First-principles data

| Compound | Symmetry | Case | Method | Remark | Result |
|---|---|---|---|---|---|
| nickel gold fluoride NiAuF | Pmn2_1, No. 31 | 197Au Mössbauer spectrum | r²SCAN | - | quadrupole splitting ΔEQ of Au 2.52 mm/s; Vzz at the Au nucleus 23.5 ×10²¹ V/m²; asymmetry parameter of the electric field gradient at Au 0.23 |
| barium strontium germanide BaSrGe | Pnma, No. 62 | holes | r²SCAN + spin-orbit coupling | The undoped crystal's own electrons and holes change the coefficient by 10 μV/K or more up to 10¹⁸ per cm³ at 300 K, up to 10¹⁹ at 600 K and up to 10²⁰ at 900 K, and the second set's often at heavier doping and lower temperature too. Those values, of which some even have their sign reversed, hang on the gap, and on giving electrons and holes the same relaxation time. r2SCAN usually makes a gap too narrow. HSE06 gives these bands a gap of 0.36 eV | thermoelectric power (TEP) at room temperature with doping of 1e+21 per cubic centimetre 37 μV/K |